Calculated properties

At the PBE level, rhombohedral PtCoOSe (R3m) (-1.5% strain applied along the [11-20] axis) (remark: doubtful) shows a N(E) within ~0.2 eV of EF of 0.456 states/eV per atom.
At the r²SCAN level, cubic Li₂InCd (Fm-3m) (remark: doubtful) shows a N(E) within ~0.2 eV of EF of 0.270 states/eV per atom and a Fermi velocity averaged over the Fermi surface of 12.83 10⁵ m/s.
At the PBE level, orthorhombic RuNbO₄ (Cmmm) (under +2.25% shear between [100] and [001]) shows a N(E) within ~0.2 eV of EF of 0.570 states/eV per atom, a spin polarization near the Fermi level of -44.55 %, a max. atomic spin moment ms of 0.801 μ_B, a strain energy of 1.959 meV/atom and a shear stress component of 2.433 GPa.
According to r²SCAN, tetragonal Ni₆MgAlC₂ (P4/mmm) has a N(E) within ~0.2 eV of EF of 0.524 states/eV per atom.
At the PBE+D3(BJ) level, trigonal VSnSe₂S₂ (P3m1) shows a N(E) within ~0.2 eV of EF of 0.392 states/eV per atom, a spin polarization near the Fermi level of 75.03 % and a max. atomic spin moment ms of 1.168 μ_B.
According to LDA, Pb2CoWS6 (Fm-3m) (at 8 GPa) (remark: doubtful) has a N(E) within ~0.2 eV of EF of 0.612 states/eV per atom and a spin polarization near the Fermi level of 7.94 %.
At the PBEsol level, cubic NiCu₇ (Fm-3m) shows a N(E) within ~0.2 eV of EF of 0.321 states/eV per atom.
At the optB88-vdW level, orthorhombic Ag₆GaSb (Pmm2) (-2.25% strain applied along the [100] axis) shows a N(E) within ~0.2 eV of EF of 0.295 states/eV per atom.
According to PBE, rhombohedral Mn₂CoAgSb₂ (R3m) (-3% strain along [11-20], no Poisson relaxation) has a N(E) within ~0.2 eV of EF of 0.316 states/eV per atom, a spin polarization near the Fermi level of 77.47 %, a max. atomic spin moment ms of 3.811 μ_B, a strain energy of 7.303 meV/atom and a stress along the uniaxial loading direction (positive for tension) of -4.180 GPa.
At the PBE level, rhombohedral FeMnSSe (R3m) (remark: doubtful) shows a N(E) within ~0.2 eV of EF of 0.451 states/eV per atom and a spin polarization near the Fermi level of 54.30 %.
According to LDA, orthorhombic diiron carbide (Pnnm) (+3% isotropic strain within the (100) plane) has a N(E) within ~0.2 eV of EF of 0.774 states/eV per atom, a spin polarization near the Fermi level of -57.70 % and a max. atomic spin moment ms of 1.801 μ_B.
At the PBE level, NbTi (Pm-3m) shows a N(E) within ~0.2 eV of EF of 2.050 states/eV per atom and a Fermi velocity averaged over the Fermi surface of 3.730 10⁵ m/s.